r²SCAN predicts that NiAuAgIn2 (P3m1) has an a-axis lattice constant of 4.453 Å, a c lattice constant of 5.532 Å, a volumetric mass density of 10.37 g cm⁻³, a mean nearest-neighbor separation of 2.684 Å and a minimum atomic pair distance r_min of 2.612 Å.